crystal & symmetry & case & functional & remark & calculated min. direct gap [eV] & experiment \\
\hline
Sc$_{4}$InN$_{5}$ & Immm & (010) biaxial strain, ε = +1.6% & DFT (LDA) & - & 0.564 & - \\
CdHgSSe & P3m1 & (0001) biaxial strain, ε = -1% & PBE0 & - & 1.206 & - \\
ZnGeN$_{2}$ & R$\bar{3}$m & (10$\bar{1}$0) biaxial strain, ε = +1% & DFT-PBEsol & - & 0.910 & unstrained ZnGeN2 (Pna21): band gap = 3.4 eV (direct) \\
Sr2AlNbO6 & P4/mmm & -1% biaxial strain in the (100) plane & rSCAN & - & 1.232 & - \\
tetragonal rutile SnO$_{2}$ & - & (110) biaxial strain, ε = -2.4% & WC & - & 0.998 & unstrained SnO2 (P42/mnm): band gap = 3.5 eV (approximate) \\
TaNbO5 & Pm & - & DFT-r2SCAN & - & 2.782 & - \\
InGa$_{2}$Al$_{3}$N$_{6}$ & Cm & uniaxial strain ∥ [001]: +1% & HSE06@PBE & - & 3.158 & - \\
zinc-blende ZnSe & F-43m & +2.4% uniaxial strain along [110] & HSE06@PBE & - & 2.254 & unstrained ZnSe (cubic, F-43m): band gap = 2.67 eV (300 K) \\
CdZnW$_{2}$O$_{8}$ & P2 & shear strain of +4.5% between the [001] and [010] directions & mBJ & - & 3.974 & - \\
Cd$_{2}$ZnSeTe$_{2}$ & Imm2 & shear strain of +4.5% between the [010] and [001] directions & HSE06@PBE & - & 1.469 & - \\
delta-LiAlO$_{2}$ & - & - & HSE06@PBE & - & 8.205 & - \\
SrPbZr$_{2}$O$_{6}$ & Pmm2 & - & HSE06@PBE & - & 4.856 & - \\
Ga2SeS & - & sheet & HSE06@PBE & - & 2.958 & - \\
SnGe3Te4 & Cm & -1.5% biaxial strain in the (001) plane, other dimensions held & DFT (LDA) & - & 0.563 & - \\
RbAgAu6S4 & Cm & - & DFT-PBEsol & - & 0.939 & - \\
Pb$_{2}$ZrTiO$_{6}$ & I4/m & - & DFT-PBEsol & - & 2.209 & - \\
In$_{4}$GaP$_{5}$ & Imm2 & - & DFT-PBEsol & - & 0.685 & Ga0.2In0.8P (alloy, F-43m): band gap = 1.54 eV (single crystal, 300 K, direct, absorption) \\
Ga$_{3}$P$_{2}$As & P3m1 & +1.6% (0001) biaxial strain, out-of-plane dimension fixed & GW (G₀W₀@PBE) & - & 1.559 & - \\
RbNaAu$_{6}$S$_{4}$ & Cm & - & HSE06@PBE & - & 2.034 & - \\
GeSi2C3 & P63mc & - & HSE03 & - & 4.017 & - \\
Ba$_{3}$HfTi$_{2}$O$_{9}$ & Amm2 & - & optB88-vdW & - & 2.919 & - \\
WS$_{2}$ & - & sheet & rev-vdW-DF2 & - & 1.894 & - \\
Janus SnSSe & P3m1 & +1% (0001) biaxial strain, out-of-plane dimension fixed & GW (G₀W₀@PBE) & - & 1.606 & - \\
4H-SnS$_{2}$ & - & - & GW (G₀W₀@PBE) & - & 2.266 & SnS2 (CdI2 type (C6), P-3m1): smallest direct gap = 2.88 eV (direct transition, optical absorption) \\
TiSi$_{2}$O$_{6}$ & C222 & (100) biaxial strain, ε = -2.4% & DFT (LDA) & - & 4.467 & - \\
Tl$_{3}$SbS$_{3}$ & R3m & - & B3PW91 & - & 2.589 & - \\
NaLiCl$_{2}$ & P4/mmm & (001) biaxial strain, ε = -4.5% & B3LYP & - & 7.436 & - \\
KBr & Fm$\bar{3}$m & constrained to the RbBr lattice & GW (G₀W₀@PBE) & - & 6.898 & unstrained KBr (rock salt, Fm-3m): band gap = 7.4 eV (mostly low-temperature values) \\
PbCdSeTe & R3m & - & DFT-PBE & doubtful: the gap is so narrow that the bands may be crossed or inverted & 0.816 & - \\
normal spinel MgGa$_{2}$O$_{4}$ & - & (001) biaxial strain, ε = +4.5% & revPBE & - & 2.574 & - \\
AsI$_{3}$ & R$\bar{3}$ & - & rev-vdW-DF2 & - & 1.955 & - \\
In$_{3}$AlN$_{4}$ & P3m1 & - & PBE0@PBE & - & 1.806 & - \\